Simulation summary

tetragonal Ir₃Si in I4/mcm, r2SCAN structure by GGA-PBEsol -> (ρ₀λ)_a, constant mean free path 19.6 ×10⁻¹⁶ Ω m², resistivity–mean free path product for transport along c, constant-λ approximation 18.6 ×10⁻¹⁶ Ω m², ρ·λ (constant-MFP model, with ρ taken as 3/Tr σ) 19.3 ×10⁻¹⁶ Ω m²
In-Ga-Zn oxide (amorphous, 5:1:6 metal atomic ratio), Zn atom (neighbours O at 1.87, 1.97 and 2.03 Å; H at 1.63 Å; nearest metal Zn at 2.60 Å; 1.63 Å from the defect) at an O vacancy holding one H (charge -1; as H on metal; the missing O was bonded to 2 In and 2 Zn; nearest metals Zn at 2.0 Å, Zn at 2.1 Å, In at 2.1 Å, In at 2.3 Å and In at 3.7 Å) by HSE06 on r2SCAN geometries (remark: such values missed their lab check; a learned potential made the glass; metals trap two of the electrons, and in HSE06 such forms are almost never as stable as charge +1; includes a lasting rearrangement of the glass) -> nuclear quadrupole coupling constant C_Q of ⁶⁷Zn -20.4 MHz, quadrupole asymmetry parameter η 0.66
HfO₂/nitrided-SiO₂ gate stack on Si(001), Si atom (bonded to 3 O at 1.62 to 1.69 Å and 1 N at 1.67 Å; at the SiO2/HfO2 interface nearest the channel's lower face) in a stack by HSE06 (remark: one small model of the interface) -> ground-state IAO charge of Si 1.67 e
gas-phase dipolar dissociation e⁻ + NiBr → Ni⁺ + Br⁻ + e⁻ by B2GP-PLYP-D3(BJ)//ωB97X-D3(BJ) (remark: not checked against measurements) -> 0 K thermochemical threshold energy 7.79 eV
Pca2₁ HfO₂ with 6.25% Sc on cation sites, compensated by vacancies on 1.56% of O sites, (111) film at -3% biaxial strain, one quasi-random Hf30Sc2O63 cell, single domain, axis 1 the long one and 3 along the polarization as counted from fluorite by r2SCAN+rVV10 -> piezoelectric tensor component e33 at fixed internal coordinates 0.60 C/m², ion-relaxation contribution to e33 -2.43 C/m², elastic stiffness coefficient C33, clamped-ion contribution 485 GPa
the reaction CH3C(O)2CHC(CH3)O* → acac* + O* on Rh(211), acac: acetylacetonate by RPBE//rev-vdW-DF2 -> activation energy from the adsorbed reactant 0.16 eV
O substituting for one Ru atom at a depth of 1.3 Å in Al-terminated RuAl(100), O relaxes off the site by RPBE on rescaled rev-vdW-DF2 geometries (remark: the same calculation in rev-vdW-DF2 missed its lab check on pure metals) -> reaction energy for substituting O for Ru, consuming H₂O(g) and releasing H₂(g) and Ru(s) 0.07 eV, solute segregation energy (zero at the corresponding site 4.3 Å deep, negative where this site is more stable) -2.53 eV
HfF₄(100) + 1 HfF₄ unit, reaction Hf* + F* + HCOOH(g) → Hf(HCOO)* + HF(g) at the added Hf atom (originally bonded to 6 F), 1.52 nm² cell by rev-vdW-DF2//r2SCAN+rVV10 (remark: not checked against measurements) -> reaction energy for uptake of the ligand -0.34 eV
gas-phase dissociation ScCp⁻ → Sc + Cp⁻ by ωB97M-V//ωB97X-D3(BJ) (remark: not checked against measurements) -> energy change on dissociation at 0 K 2.30 eV
amorphous In-Zn oxide (In:Zn = 1:3), O atom (bonded to 1 In and 3 Zn; 3.18 Å from the defect) at interstitial H (charge +1; as a hydroxyl; nearest metals Zn at 2.2 Å, Zn at 2.3 Å, In at 2.7 Å, In at 2.8 Å and Zn at 2.9 Å) by r²SCAN (remark: such values missed their lab check; a learned potential made the glass) -> C_Q(¹⁷O) 1.91 MHz, quadrupole asymmetry parameter η 0.48
rock salt-type AlN:Mg,Zr (4.17% Mg, 4.17% Zr, relative to all cations), stress-free, one quasi-random Al44Mg2Zr2N48 cell by r2SCAN+rVV10 -> cell volume per cation 16.99 Å³
CH_S in free-standing monolayer 1T-HfS₂ by dielectric-dependent range-separated hybrid r2SCAN (remark: depends on the cell's size; one charge is never the lowest in HSE06 (negative U); such values missed their lab check) -> E(0/−1) - E_VBM 0.94 eV, E_CBM - E(0/−1) 2.11 eV, (0/-1) charge transition level relative to the vacuum level -6.55 eV
gaseous IrMe(CO)2, name: dicarbonyl(methyl)iridium by ωB97X-D3(BJ) -> net atomic charge of iridium in the Hirshfeld scheme 0.15 e, net Hirshfeld charge on the Me ligand -0.16 e, lowest CO ligand charge (Hirshfeld) -0.01 e, max. signed Hirshfeld charge on one CO ligand 0.01 e
gas-phase dissociation GaMe2Cl⁺ → GaMe2 + Cl⁺ by ωB97M-V//ωB97X-D3(BJ) (remark: not checked against measurements) -> energy change on dissociation at 0 K 8.30 eV
B-niobium pentoxide in C2/c, P dopant on a Nb site (P_Nb) by r²SCAN -> r_min(P–O), charge state q = -2 1.59 Å, off-centre displacement of the P atom at charge -2 0.45 Å
gaseous Zr(OtBu)4, name: tetrakis(tert-butoxo)zirconium by binary-encounter-Bethe (BEB) theory on Hartree-Fock orbitals with an ωB97M-V threshold (remark: not checked against measurements; Hartree-Fock's electronic state may differ from DFT's) -> σ_max (total electron-impact ionization) 51.5 Å², electron energy at which the ionization cross section peaks 80 eV
cubic yttrium oxide, N dopant on an O site (N_O), charge +3, spin 1, about C1 symmetry by HSE06 (remark: this charge is never the stable one) -> spin population summed over all N atoms 1.30 electrons, spin population summed over all O atoms 0.64 electrons, spin population summed over all Y atoms 0.06 electrons
polar orthorhombic (Pca21) HfO2 with uncompensated vacancies on 6.25% of the O sites, stress-free, Hf32O60 cell, single domain, axis 1 the long one and 3 along the polarization as counted from fluorite by r2SCAN+rVV10 (remark: not checked against measurements) -> second-order elastic constant C44 97 GPa, second-order elastic constant C55 98 GPa, second-order elastic constant C66 140 GPa
gas-phase dissociation AlMe2(SiH3)⁺ → AlMe(SiH3)⁺ + CH3 by ωB97M-V//ωB97X-D3(BJ) (remark: not checked against measurements) -> energy change on dissociation at 0 K 1.24 eV
In-Ga-Zn oxide (amorphous, 2:1:2 metal atomic ratio), O atom (bonded to 1 In and 3 Ga; 2.77 Å from the defect) at an O vacancy holding two H (charge +2; as one H on metal and a hydroxyl; the missing O was bonded to 2 In, 1 Ga and 1 Zn; nearest metals Zn at 1.9 Å, In at 2.2 Å, Ga at 2.4 Å, In at 2.6 Å and Zn at 3.2 Å) by LAK on r2SCAN geometries (remark: such values missed their lab check; a learned potential made the glass) -> C_Q(¹⁷O) 1.60 MHz
gas-phase dissociation AlMe(Me-amd)⁺ → Al(Me-amd) + CH3⁺, Me-amd: N,N'-dimethylacetamidinato by ωB97M-V//ωB97X-D3(BJ) (remark: not checked against measurements) -> energy change on dissociation at 0 K 6.90 eV
one NO molecule on free-standing monolayer h-BN with a triangular nine-atom hole (six B and three N) whose 9 rim atoms each carry one H by rev-vdW-DF2 on r2SCAN+rVV10 geometries (remark: r2SCAN+rVV10 missed its lab check on the few such cases measured; partly strain, at r2SCAN+rVV10's lattice constant) -> barrier to pass through the sheet from its deepest physisorption well 0.179 eV
reaction Mo(Cp)* → Mo(cyclo[CCHCHCHCH])* + H* on Mo(111) by RPBE//rev-vdW-DF2 (remark: this method puts whole depositions too far uphill) -> reaction energy relative to isolated adsorbed species, without coadsorbate interactions 0.67 eV
diamond cubic silicon, Au-F pair (Au_Si–Fᵢ), net spin 0 μB at charge +2 and 1 μB at charge +1 by HSE06 (remark: it has rearranged away from the named sites) -> ΔQ in the one-dimensional configuration coordinate diagram (+2/+1) 2.42 amu^½ Å, largest atom displacement on changing charge state, +2/+1 0.15 Å